DFT results

Task: estimate the DFT (PBE) result for a neutral vacancy on the silicon sublattice (V_Si) (site 3 of 5) in monoclinic GeSi5 (space group P2/m) (24-atom cell) (remark: doubtful: the cell, or its vacuum, may be too small for this result).
Answer: mean outward shift of the defect site's first shell of neighbours 0.204 Å and largest shift of a host atom 0.858 Å

Q: What does DFT (r2SCAN) give for a neutral Mo vacancy in A15 Mo3Os (space group Pm-3n) (32-atom cell)?
A: The mean outward shift of the defect site's first shell of neighbours is -0.052 Å and the largest shift of a host atom is 0.144 Å.

Q: What does DFT (PBEsol) give for a neutral aluminum-on-tin antisite (Al_Sn) in hexagonal AlSnN2H (space group P-6m2) (30-atom cell)?
A: The mean outward shift of the defect site's first shell of neighbours is -0.101 Å and the largest shift of a host atom is 0.106 Å.

Task: estimate the DFT (PBEsol) result for a neutral vacancy on the bromine sublattice (V_Br) in trigonal Cd2AsBr (space group P3m1) (36-atom cell).
Answer: mean outward shift of the defect site's first shell of neighbours 0.194 Å and largest shift of a host atom 0.277 Å

Q: What does DFT (r2SCAN) give for a neutral vacancy on the manganese sublattice (V_Mn) in tetragonal MnO2 (space group P42nm) (36-atom cell)?
A: The mean outward shift of the defect site's first shell of neighbours is 0.113 Å and the largest shift of a host atom is 0.185 Å.

Q: What does DFT (PBEsol) give for a neutral nitrogen-on-gallium antisite (N_Ga) in rhombohedral ScGaN2 (space group R-3m) (28-atom cell)?
A: The mean outward shift of the defect site's first shell of neighbours is 0.098 Å and the largest shift of a host atom is 0.288 Å.

Q: What does DFT (PBE) give for a neutral vacancy on the oxygen sublattice (V_O) (site 2 of 4) in monoclinic WRu3O8 (space group P2/m) (24-atom cell)?
A: The mean outward shift of the defect site's first shell of neighbours is -0.116 Å and the largest shift of a host atom is 0.150 Å.

Q: What does DFT (PBEsol) give for a neutral Al-on-Ga antisite (site 1 of 6) in Ga6AlAs7 (space group Cm) (42-atom cell)?
A: The mean outward shift of the defect site's first shell of neighbours is 0.004 Å and the largest shift of a host atom is 0.004 Å.

Task: estimate the DFT (r2SCAN) result for a neutral Se-on-S antisite (site 1 of 5) in Hf2Sn2S7Se (space group Cm) (24-atom cell).
Answer: mean outward shift of the defect site's first shell of neighbours 0.008 Å and largest shift of a host atom 0.139 Å

Task: estimate the DFT (PBE) result for a neutral magnesium-on-gallium antisite (Mg_Ga) in spinel MgGa2O4 (28-atom cell).
Answer: mean outward shift of the defect site's first shell of neighbours 0.060 Å and largest shift of a host atom 0.073 Å

Q: What does DFT (r2SCAN) give for a neutral aluminum-on-phosphorus antisite (Al_P) (site 2 of 2) in orthorhombic Al6P2AsSb3 (space group Pmm2) (24-atom cell)?
A: The mean outward shift of the defect site's first shell of neighbours is 0.139 Å and the largest shift of a host atom is 0.166 Å.

Q: What does DFT (PBEsol) give for a neutral lead-on-selenium antisite (Pb_Se) in tetragonal Pb2SSe (space group P4/nmm) (32-atom cell)?
A: The mean outward shift of the defect site's first shell of neighbours is 0.065 Å and the largest shift of a host atom is 0.136 Å.